Computed values

tetragonal polymorph of ZrO2 (P42/nmc) with 6.25% of its cation sites taken by Ga and 6.25% by V, cell and ions relaxed to zero stress, single Zr28Ga2V2O64 SQS cell; r²SCAN+rVV10 (remark: the tetragonal cell is distorted, and is tetragonal only on average); mean Bader charge on Ga atoms: 2.00 e; mean Bader charge on Zr atoms: 2.70 e; mean Bader charge on V atoms: 2.31 e; mean Bader charge on O atoms: -1.31 e